crystal, space group, functional, electronic density of states at the Fermi level N(EF) [per eV per atom]
tetragonal BiIn₂Pd₅, "I4/mmm, no. 139", DFT-r2SCAN, 0.38
orthorhombic BiLa₄NSe₂, "Cmcm, no. 63", r²SCAN+rVV10, 0.56
VMn2Ru3, P4/mmm, DFT-r2SCAN, 0.38
monoclinic BaPd₂Si₂, "C2/c, no. 15", DFT-r2SCAN, 0.34
Y3HfZr2N6, C2/m, DFT-r2SCAN, 0.23
orthorhombic Ca₆InPd₅, "Immm, no. 71", DFT-r2SCAN, 0.48
tetragonal CCrSr, "P4/nmm, no. 129", r²SCAN+rVV10, 0.39
orthorhombic BeTeZr, "Cmmm, no. 65", r²SCAN+rVV10, 0.26